Computed values

SrAg2GeSe4 in I-4 by DFT-r2SCAN → net magnetic moment 0.00 μB/atom
alpha-MnMoO4-type CrVO4 in C2/m, (110) surface plane by r2SCAN+U → ionization energy 6.36 eV